Formula, System, Theory, Remark, "E_TS − E_IS, with the adsorbed reactant as initial state [eV]"
the reaction CH3C(CH3)CHC(CH3)CH3* → Hdmpd* + H* on Ru(10-11), "Hdmpd: 2,4-dimethyl-1,3-pentadiene", rev-vdW-DF2, this method missed its lab check, 0.17
the reaction COH* → OH* + C* on Mo(321), -, RPBE//rev-vdW-DF2, -, 0.27